rock-salt vanadium(IV) carbide [No. 225], $\mathrm{N_{C}}$, 1 of 16 replaced / r2SCAN meta-GGA / cell parameter a 4.146 Å / average distance from the dopant site to its 6 nearest neighbors 2.132 Å / relative change in volume per atom -0.134 %
trigonal C$_2$SiSn [No. 156], $\mathrm{Bi_{Sn}}$ (site 3 of 3), x_Bi = 16.7% / GGA-PBE / cell parameter a 3.349 Å / unit cell dimension c 17.30 Å / average distance from the dopant site to its 4 nearest neighbors 2.525 Å / relative change in volume per atom 4.733 %
HgZnSTe [Pmm2], Al substituting for Zn, 1 in 8 / GGA-PBE / cell parameter a 4.208 Å / lattice parameter b 4.365 Å / unit cell dimension c 6.152 Å / average distance from the dopant site to its 4 nearest neighbors 2.493 Å / relative change in volume per atom 0.993 %
tetragonal CoSi$_4$W [No. 123] / GGA-PBEsol / cell parameter a 3.522 Å / unit cell dimension c 6.718 Å
rhombohedral CdMgSSe [No. 160] / GGA-PBEsol / cell parameter a 4.157 Å / unit cell dimension c 20.25 Å
NiAs-type PtSn [P63/mmc] / r2SCAN meta-GGA / cell parameter a 4.142 Å / unit cell dimension c 5.481 Å [observed: a = 4.103, c = 5.428 Å (NiAs type)]
trigonal C$_6$GeSi$_5$ [No. 156], $\mathrm{B_{C}}$ (site 6 of 6), 1 of 24 replaced / GGA-PBE / cell parameter a 3.127 Å / unit cell dimension c 15.39 Å / average distance from the dopant site to its 4 nearest neighbors 1.971 Å / relative change in volume per atom 0.819 %
CuAl5 [P2/m] / DFT-LDA / cell parameter a 4.816 Å / lattice parameter b 2.793 Å / unit cell dimension c 6.653 Å / density 3.684 g/cm³ / avg. NN distance r$_{NN}$ 2.676 Å / lattice parameter β (conventional cell) 91.62 deg
rhombohedral HfN$_5$Ti$_2$Zr$_2$ [No. 160], $\mathrm{S_{N}}$ (next to 3 Hf and 3 Ti), x_S = 6.67% / GGA-PBEsol / cell parameter a 3.159 Å / unit cell dimension c 38.56 Å / average distance from the dopant site to its 6 nearest neighbors 2.438 Å / relative change in volume per atom 3.452 %
trigonal S$_2$SnTe$_2$Ti [No. 156] / r2SCAN+D3(BJ) / cell parameter a 3.736 Å / unit cell dimension c 12.74 Å
tetragonal HfSiO$_4$ (hafnium(IV) silicate) [No. 141], $\mathrm{Zr_{Hf}}$, 1 of 6 replaced / DFT-LDA / cell parameter a 6.535 Å / unit cell dimension c 5.939 Å / average distance from the dopant site to its 8 nearest neighbors 2.171 Å / relative change in volume per atom 0.147 %
trigonal In$_3$PSb$_2$ [No. 156], $\mathrm{Sn_{In}}$ (next to 1 P and 3 Sb), 1 of 12 replaced / GGA-PBE / cell parameter a 4.559 Å / unit cell dimension c 11.13 Å / average distance from the dopant site to its 4 nearest neighbors 2.796 Å / relative change in volume per atom 1.122 %